First-principles data

RPBE//r²SCAN+rVV10 predicts that the reaction HF(g) → HF(surface, split or whole) on AlN(10-10), with one F on each top Al and one H on each top N, after adsorbing 4.3 HF per nm² (cell area 0.93 nm²) (remark: not checked against measurements; a rebuilt layer, which a real surface needn't reach) has a coverage-averaged reaction energy, 0 → this coverage of -0.78 eV and an incremental reaction energy, averaged from 2.2 per nm² up to this coverage of -0.88 eV.
r²SCAN+rVV10 gives the reaction Et2S → C4H9S* + H* (by C-H scission; Et2S = diethyl sulfide) on bare Mo(110) surface (supercell area of 1.12 nm²) (remark: this method missed its lab check on barriers) a barrier height measured from the adsorbed state of 0.62 eV and a ΔE‡ relative to the separated reactants of -1.73 eV.
rev-vdW-DF2 gives Mo((CH3)3CN)(N(CH3)2) adsorbed on Si-terminated tetragonal MoSi2(112) (remark: this method missed its lab check) a formation energy taking Mo(s), CH$_{4}$(g), NH$_{3}$(g) and H$_{2}$(g) as the reference states of 2.64 eV.
r²SCAN+rVV10 gives the reaction [C2H5O]* + Ru(tmm)(CO)3 → [C2H5O]Ru(tmm)(CO)2* + CO (Ru(tmm)(CO)3 = tricarbonyl(trimethylenemethane)ruthenium) at a full inhibitor layer of ethanol (bound by EtOH + OH* → C2H5O* + H2O; 5.4 per nm²) on a-Al$_{2}$O$_{3}$ slab with 7.2 surface OH per nm² (supercell area of 1.11 nm²) (remark: not checked against measurements; one patch of a glass that a learned potential made; the slab has a lower form) a ΔE‡ relative to the separated reactants of 1.58 eV, a barrier height measured from the adsorbed state of 2.15 eV, a ΔE, separated reactants → adsorbed products of 1.44 eV and a ΔE$_{r}$ for non-interacting reactants going to non-interacting products of 1.46 eV.
r²SCAN-D4//ωB97X-D3(BJ) predicts that the electron-induced dipolar dissociation of gaseous Ta(CF$_{3}$)Cl$_{4}$ into TaCl$_{4}$⁺ and CF$_{3}$⁻ (remark: not checked against measurements) has a 0 K thermochemical threshold energy of 7.63 eV.
DFT (PBEsol) gives perovskite CaTiO3 with 2 Y for Ca and 2 Al for Ti in 8 formula units (one quasi-random cell, stress-free, space group P1, pseudocubic axes a ≤ b ≤ c) (remark: not checked against measurements; the perovskite cell's tilts and polarity may come from its cation order; includes local shifts around the defects) an average Ti polar off-centering along a of 0.015 Å, a mean Ti polar displacement ⟨u$_{b}$⟩ of 0.035 Å and a mean polar displacement Δ_Ti along c of 0.017 Å.
r²SCAN+rVV10 predicts that polar orthorhombic ZrO$_{2}$ (No. 29) with 3.12% of the anions replaced by N and 1.56% of the O sites vacant to balance charge (zero stress, Zr$_{32}$O$_{61}$N$_{2}$ supercell, homogeneous switching via Pbcm with O atoms crossing the cation planes) (remark: this method missed its lab check; real films switch at far lower fields) has an intrinsic coercive field from the maximum slope of the switching path, forward of 15.3 MV/cm and a theoretical intrinsic coercivity from the steepest slope of the polarization-reversal path, backward of 14.4 MV/cm.
r²SCAN + T-matrix and Boltzmann transport gives a vacant As lattice site in zinc-blende gallium monoarsenide (q = +1, no scattering by free electrons or holes) (remark: this method missed its lab check on dopants that give free carriers; the defect's scattering is probably a little low; a lower structure may have been missed; this charge state may not be the stable one) a defect concentration at which κ$_{latt}$(300 K) is 10% below its defect-free value of 3e+18 cm^-3 and a defect concentration at which κ$_{latt}$(300 K) is 50% below its defect-free value of 4.8e+19 cm^-3.
ωB97M-V/SMD//B3LYP-D4 predicts that the wet-etch step in which HF in water breaks the Si-Ge bond of the SiGe cluster model SiH$_{3}$-GeH$_{3}$ (extra explicit waters: 3, etchant: 1 M, mechanism: associative) (remark: this method missed its lab check; ωB97M-V's barriers for Ge and SiGe are far above those from measured etch rates) has a ΔG‡ at 25 °C (maximum rise in G from the reactants or any prior minimum) of 85.1 kJ/mol, a log₁₀(k$_{TST}$/s⁻¹) per bond (25 °C, [etchant] = 1 M) of -2.1 and a log10 of the dilute-limit bimolecular TST rate constant per bond in M⁻¹ s⁻¹ at 25 °C of -2.1.
transition-state theory on PBE0-D3(BJ) gives the gas-phase reaction Hf(NMe2)3(NEtMe) → Hf(NHMe)(NMe2)3 + C2H4 (remark: not checked against measurements) a log10 k∞ (s⁻¹) at 200 °C of -16.9, a log10 k∞ (s⁻¹) at 300 °C of -11.7 and a log10 k∞ (s⁻¹) at 400 °C of -7.9.
scalar-relativistic r²SCAN gives an isolated neutral Fe–Pt atom pair (lowest-lying state found, taken as positive with the positive pole at Pt) an electric dipole moment μ(r = 0.3 Å) of -0.76 D, an electric dipole moment μ(r = 0.35 Å) of -1.95 D, an electric dipole moment μ(r = 0.4 Å) of -0.12 D, an electric dipole moment μ(r = 0.45 Å) of 1.00 D, an electric dipole moment μ(r = 0.5 Å) of 3.22 D and an electric dipole moment μ(r = 0.6 Å) of 0.06 D.
r²SCAN-D4/SMD//B3LYP-D4 gives Si-H bond oxidation by H$_{2}$O$_{2}$ in water (SiGe cluster model SiH(GeH$_{3}$)$_{2}$-H) (3 additional explicit water molecules, 1 M etchant, single-step oxidation, alternative to the lowest pathway found) (remark: this method missed its lab check; a closed shell was kept, though an open one is lower) a ΔG‡ at 25 °C (maximum rise in G from the reactants or any prior minimum) of 102.8 kJ/mol.